DFT results

the reaction Al(acac)I2* → Al(acac)I* + I* on Al/Cu-terminated η2-CuAl(001) (axes b < c < a), acac: acetylacetonate
functional: RPBE//rev-vdW-DF2
reaction barrier measured from the adsorbed reactant: 0.08 eV
apparent activation barrier, referenced to the gas-phase reactant: -0.32 eV

the reaction HCl* → Cl* + H* on Si-terminated PtSi(011) (axes b < a < c) precovered with 10.1 F per nm², 1.58 nm² cell
functional: RPBE//rev-vdW-DF2
remark: the surface itself rearranges; the layer rearranges into a lower form than its reference; an adsorbed state may be short-lived; the layer has a lower arrangement that the search missed; the barrier may be far too high, as the path may not begin at the reactant's lowest pose; counts from the reactant's rearranged layer; the top may be too high, as its layer is in a higher form than the reactant's; may include a further rebuilding of the surface; the saddle is mainly another motion than the bond's breaking
reaction barrier measured from the adsorbed reactant: 0.99 eV